| formula | space group | case | theory | remark | result |
|---|---|---|---|---|---|
| GdScBr6 | C2 | - | r²SCAN+rVV10 | - | ω$_{max}$ 278 cm-1; highest LO phonon frequency at Γ 278 cm-1; first moment of the normalized phonon density of states 119 cm-1; Debye temperature Θ$_{D}$ based on the mean phonon frequency ⟨ω⟩ 228 K; largest phonon band gap 48 cm-1; zero-point vibrational energy 22.1 meV/atom |
| monoclinic Ca$_{2}$P$_{2}$S$_{6}$ | #14 | at T = 300 K | DFT (r2SCAN) | - | median MFP of heat-carrying phonons 15 nm; median group velocity of heat-carrying phonons 2.7 km/s; median lifetime of heat-carrying phonons 5.3 ps |
| tetragonal Cs$_{3}$CdBr$_{5}$ (cesium cadmium bromide) | #140 | - | r²SCAN+rVV10 | - | ω$_{max}$ 206 cm-1; highest LO phonon frequency at Γ 206 cm-1; first moment of the normalized phonon density of states 75 cm-1; Debye temperature Θ$_{D}$ based on the mean phonon frequency ⟨ω⟩ 144 K; largest phonon band gap 72 cm-1; zero-point vibrational energy 14.0 meV/atom |
| Rb2MnCrS4 | Fddd | - | r²SCAN+rVV10 | without LO-TO splitting | highest Γ-point phonon frequency 448 cm-1 |
| rhombohedral AlB$_{6}$O$_{18}$ScSr$_{6}$ | #148 | - | DFT (r2SCAN) | - | frequency of the most intense Raman mode 950 cm-1; percent of the area under the Raman spectrum due to the strongest band 19; absolute Raman scattering efficiency of the strongest line 19 ×10⁻⁹ per cm per sr; spectrally integrated Raman efficiency (all bands) 100 ×10⁻⁹ per cm per sr; isotropic average of the electronic dielectric tensor 3.07 |
| matlockite-type BaClF | P4/nmm | at 300 K | DFT (r2SCAN) | - | median MFP of heat-carrying phonons 14 nm; median group velocity of heat-carrying phonons 1.9 km/s; median lifetime of heat-carrying phonons 7.3 ps |
| Al2TeS4 | I4/m | at 300 K | DFT (r2SCAN) | - | frequency at 50% cumulative lattice thermal conductivity 51 cm-1; frequency at 90% cumulative lattice thermal conductivity 182 cm-1 |
| ZrO2 | Pca21 | - | DFT (r2SCAN) | signs depend on the cell's orientation | piezoelectric matrix element e$_{15}$ (stress-charge form) 0.30 C/m²; piezoelectric matrix element e$_{24}$ (stress-charge form) -0.75 C/m²; piezoelectric matrix element e$_{31}$ (stress-charge form) 1.95 C/m²; piezoelectric matrix element e$_{32}$ (stress-charge form) 1.91 C/m²; piezoelectric matrix element e$_{33}$ (stress-charge form) 1.49 C/m² |
| hexagonal In$_{4}$SSe$_{3}$ | #186 | - | hybrid DFT (HSE06) | - | ε$_{∞}$ 6.68; real part of the refractive index 2.58; Δn 0.132; normal-incidence reflectivity from ε$_{∞}$ 0.195; electronic polarisability 35.9 Å³ per formula unit |
| monoclinic Ca$_{2}$Ta$_{2}$O$_{7}$ (calcium tantalum oxide) | #12 | at T = 600 K | DFT (r2SCAN) | - | cutoff frequency for 50% of the phonon heat transport in 100 nm grains 54 cm-1; cutoff frequency for 90% of the phonon heat transport in 100 nm grains 309 cm-1 |
| HfZrS6 | Pm | - | r²SCAN+rVV10 | - | mass-specific isochoric heat capacity at 298 K 0.381 J/g·K |
| monoclinic Cd$_{2}$OS | #8 | - | DFT (r2SCAN) | - | largest longitudinal piezoelectric stress constant 0.81 C/m²; maximum d$_{33}$ over all directions 17.3 pC/N; largest piezoelectric shear constant d 29.6 pC/N; absolute value of the hydrostatic piezoelectric charge coefficient 4.0 pC/N; max. longitudinal piezo voltage constant g 144 mV m/N; maximum k_t² 6.2 % |
| InSbSe | Pm | holes | HSE06 + SOC | - | (PF/τ)_max (300 K) 5.2 ×10¹⁰ W/(m K² s); (PF/τ)_max (600 K) 13 ×10¹⁰ W/(m K² s); (PF/τ)_max (900 K) 22 ×10¹⁰ W/(m K² s) |
| cubic double perovskite MgO$_{6}$Sr$_{2}$Te | - | valence-band holes | HSE06 + SOC | - | S at carrier concentration 1e+18 cm⁻³ and T = 600 K 797 uV/K; S at carrier concentration 1e+19 cm⁻³ and T = 600 K 599 uV/K; S at carrier concentration 1e+20 cm⁻³ and T = 600 K 401 uV/K; S at carrier concentration 1e+21 cm⁻³ and T = 600 K 208 uV/K |
| monoclinic MnO$_{12}$P$_{3}$SrTi | #9 | - | r²SCAN+U and HSE06 | - | wavenumber ν̃ of the most intense IR line 944 cm-1; intensity of the strongest infrared line 1982 km/mol; total IR intensity 22085 km/mol; wavenumber of the highest-lying longitudinal polar phonon 1245 cm-1 |
| Zr2SeS3 | C2/m | at 300 K | r²SCAN+rVV10 | - | single-grain lattice thermal conductivity κ$_{l}$ (a axis, 100 nm grain) 2.7 W/(m·K); lattice contribution to the thermal conductivity along b within one grain of size 100 nm 6.3 W/(m·K); lattice thermal conductivity along the c axis within a single 100 nm grain 5.2 W/(m·K) |